Computed values

H-adsorbed Al(100) (θ = 12.6 H/nm², initially adsorbate-free surface) (1.27 nm² surface cell) was studied in r2SCAN+rVV10 (remark: from a provisional projection), where its mean ICOHP of the intact back bonds to Al before the modification (surface Al bonded to 3 H of the added atoms) equals -2.06 eV and its mean ICOHP of the intact back bonds to Al after the modification (surface Al bonded to 3 H of the added atoms) equals -1.50 eV.